DFT results

Crystal, Case, Theory, Remark, Result
Ga2O3 with an amorphous structure, "O atom (bonded to 3 Ga; 3.30 Å from the defect) at interstitial H (charge -1; as a hydroxyl; nearest metals Ga at 2.3 Å, Ga at 2.5 Å, Ga at 2.7 Å, Ga at 2.8 Å and Ga at 3.0 Å)", LAK on r2SCAN geometries, such values missed their lab check; a learned potential made the glass; metals trap two of the electrons; includes a lasting rearrangement of the glass, ¹⁷O quadrupolar coupling constant C_Q 4.77 MHz
non-crystalline In–Ga–Zn oxide with [In]:[Ga]:[Zn] = 2:3:1, "O atom (neighbours In at 2.08 Å (which has 4 O), In at 2.10 Å (6 O), In at 2.15 Å (5 O); 2.6 Å from the defect) at an O vacancy holding two H (charge 0; as two H on metals; the missing O was bonded to 2 In and 2 Ga; nearest metals Ga at 2.2 Å, In at 2.3 Å, In at 2.4 Å, Ga at 2.5 Å and In at 3.4 Å)", LAK on r2SCAN geometries, such values missed their lab check; a learned potential made the glass, ¹⁷O quadrupolar coupling constant C_Q 4.50 MHz; asymmetry ηQ of the quadrupole coupling tensor 0.24
non-crystalline In–Ga–Zn oxide with [In]:[Ga]:[Zn] = 3:2:1, "O atom (bonded to 1 In and 2 Ga; 3.49 Å from the defect) at interstitial H (charge -1; as H on metal; nearest metals Zn at 1.8 Å, In at 1.8 Å, In at 2.7 Å, Zn at 3.3 Å and Zn at 3.3 Å)", LAK on r2SCAN geometries, such values missed their lab check; a learned potential made the glass; usually not the lowest form at this charge, ¹⁷O quadrupolar coupling constant C_Q 5.17 MHz
a-In-Ga-O (cation ratio In:Ga = 3:1), "O atom (bonded to 3 In; 2.28 Å from the defect) at an O vacancy holding two H (charge 0; as two H on metals; the missing O was bonded to 2 In and 2 Ga; nearest metals Ga at 1.8 Å, In at 2.3 Å, Ga at 2.5 Å, In at 2.6 Å and Ga at 3.5 Å)", LAK on r2SCAN geometries, such values missed their lab check; a learned potential made the glass, ¹⁷O quadrupolar coupling constant C_Q 5.88 MHz
amorphous In-Ga oxide (In:Ga = 1:5), "O atom (bonded to 4 Ga; 3.22 Å from the defect) at interstitial H (charge -1; as a hydroxyl; nearest metals Ga at 2.6 Å, In at 2.7 Å, Ga at 2.8 Å, Ga at 3.1 Å and Ga at 3.2 Å)", HSE06 on r2SCAN geometries, "such values missed their lab check; a learned potential made the glass; metals trap two of the electrons, and in HSE06 such forms are almost never as stable as charge +1; includes a lasting rearrangement of the glass", ¹⁷O quadrupolar coupling constant C_Q 3.41 MHz
a-In-Ga-O (cation ratio In:Ga = 1:2), "O atom (bonded to 1 In and 2 Ga; 1.67 Å from the defect) at interstitial H (charge -1; as a hydroxyl; nearest metals Ga at 2.4 Å, In at 2.6 Å, Ga at 2.7 Å, Ga at 2.8 Å and Ga at 3.1 Å)", r²SCAN, "such values missed their lab check; a learned potential made the glass; metals trap two of the electrons, and in HSE06 such forms are almost never as stable as charge +1; includes a lasting rearrangement of the glass", ¹⁷O quadrupolar coupling constant C_Q -3.87 MHz; asymmetry ηQ of the quadrupole coupling tensor 0.32
non-crystalline In–Ga–Zn oxide with [In]:[Ga]:[Zn] = 1:3:6, "O atom (bonded to 1 Ga and 2 Zn at 1.83 to 2.02 Å), quenched structure 6, no defects", r²SCAN, such values missed their lab check; a learned potential made the glass, ¹⁷O quadrupolar coupling constant C_Q 4.99 MHz; asymmetry ηQ of the quadrupole coupling tensor 0.74
amorphous In-Ga-Zn oxide (In:Ga:Zn = 1:1:4), "O atom (bonded to 1 Ga and 2 Zn; 1.69 Å from the defect) at interstitial H (charge +1; as a hydroxyl; nearest metals Zn at 2.4 Å, Ga at 2.4 Å, Zn at 2.6 Å, In at 2.7 Å and Ga at 2.8 Å)", HSE06 on r2SCAN geometries, "such values missed their lab check; a learned potential made the glass; includes a lasting rearrangement of the glass; the sign means little, as η is near 1", ¹⁷O quadrupolar coupling constant C_Q -3.49 MHz